harmonic transition-state theory on rev-vdW-DF2 run on reaction Ru(Cp)* + O* → Ru(cyclo[CCHCHCHCH])* + OH* on Ru(10-11) (remark: this method missed its lab check on barriers; an adsorbate's ring lies on the surface, and has nearly left its metal) finished: log10 of the reverse rate coefficient in s⁻¹ per surface site at 300 °C, for unit coverages of the reacting species = 3.5
PBEsol ΔSCF on r²SCAN+rVV10 geometries run on uncovered (100) face of Si0.5Ge0.5, reconstructed into asymmetric dimers with primitive (2×2) periodicity, C atom (bonded to 3 H and N; one of 6 alike) of intact adsorbed HfCp(NMe2)3, adsorbate coverage of 0.82 per nm² (remark: its lab check passed, but had no case like this; one random arrangement of the alloy; partly dissociated, with a bond stretched by over 18%; at best metastable, as a reacted form is lower) finished: C 1s BE (vs. E_vac of the adsorbate-free surface, one-point calibration to experiment) = 289.97 eV
LAK on r²SCAN geometries run on In-Zn-O in the amorphous phase (In:Zn at. ratio 1:3), O atom (bonded to 2 In and 2 Zn; 3.50 Å from the defect) at interstitial H (charge -1; as a hydroxyl; nearest metals In at 2.5 Å, Zn at 2.5 Å, Zn at 2.6 Å, Zn at 2.6 Å and Zn at 2.7 Å) (remark: such values missed their lab check; a learned potential made the glass; it may ionize in a larger cell; metals trap two of the electrons, and in HSE06 such forms are almost never as stable as charge +1; includes a lasting rearrangement of the glass) finished: C_Q(¹⁷O) = -0.83 MHz
r²SCAN run on extra Si atom at an interstitial site near the SiO2/Si3N4 interface, a-Si3N4 at 6.6 Å from interface 2, charge state +4: 4 N, charge state -2: 1 H + 2 N + 1 Si (remark: one site in one model; its rebonding leaves an atom further out short of a bond; the defect moves or rebonds away from this site; not converged with the cell's size; the same calculation in HSE06 missed its lab check) finished: defect level (+2/0) above EV of a-Si3N4 = 1.29 eV
HSE06 ΔSCF on r²SCAN geometries run on amorphous In-Ga-Zn oxide (In:Ga:Zn = 2:1:3), In atom (neighbours O at 2.11, 2.11, 2.13, 2.17, 2.20 and 2.31 Å; nearest metal Zn at 2.95 Å), defect-free, quenched sample 4 (remark: not checked against measurements; a learned potential made the glass) finished: In 3d core-level binding energy shift relative to the In average in the defect-free film = -0.74 eV
harmonic transition-state theory on RPBE//rev-vdW-DF2 run on Co(CH2CHCH2)(CO)3* → Co(CH2CHCH2)(CO)2* + CO* step on a mixed Co/Si-terminated CoSi(100) slab carrying 6.4 co-adsorbed Cl per nm², slab cell with a surface area of 1.56 nm² (remark: the surface itself rearranges; the layer rearranges into a higher form than its reference, and a lower one may exist; the barrier may be too high, as the path starts above the reactants' lowest state; the saddle has no imaginary mode on a rigid slab; may be too fast, as any rise to the separated fragments isn't counted; the reactant is unbound in this method, so this means little) finished: log10 k_fwd (s⁻¹) at 200 °C = 4.0, log10 k_fwd (s⁻¹) at 300 °C = 5.6, log10 k_fwd (s⁻¹) at 400 °C = 6.7
transition-state theory on HSE06-D3(BJ)//r²SCAN+rVV10 run on clean AlN(10-10), reaction C3H8(g) → CH(CH3)2* + H* (dissociative adsorption; CH(CH3)2 goes to the Al atom and H to the N atom) at two top atoms that face each other across a trough (bare Al and bare N), 1.23 nm² cell (remark: r2SCAN+rVV10 missed its lab check on barriers) finished: decadic logarithm of the rate of passage over the barrier (s⁻¹ per empty site) starting from gas at 1 Torr and 1100 °C = 2.6, decadic logarithm of the rate of passage over the barrier (s⁻¹ per empty site) starting from gas at 1 Torr and 1350 °C = 2.7, decadic logarithm of the rate of passage over the barrier (s⁻¹ per empty site) starting from gas at 1 Torr and 1600 °C = 2.7, decadic logarithm of the unimolecular rate constant (s⁻¹) for reaction of the adsorbed complex at 1100 °C = 10.3, decadic logarithm of the unimolecular rate constant (s⁻¹) for reaction of the adsorbed complex at 1350 °C = 10.6, decadic logarithm of the unimolecular rate constant (s⁻¹) for reaction of the adsorbed complex at 1600 °C = 10.8
r²SCAN run on amorphous In-Ga-Zn-O (In:Ga:Zn = 2:1:2), O atom (neighbours Ga at 1.85 Å (which has 4 O), Ga at 1.85 Å (4 O), In at 2.31 Å (5 O); 2.44 Å from the defect) at an O vacancy (charge 0; the missing O was bonded to 2 In and 2 Ga; nearest metals In at 1.9 Å, Ga at 2.1 Å, Ga at 2.2 Å, In at 2.4 Å and Zn at 2.9 Å) (remark: such values missed their lab check; a learned potential made the glass; it may ionize in a larger cell) finished: C_Q(¹⁷O) = 5.32 MHz, quadrupolar asymmetry parameter ηQ = 0.52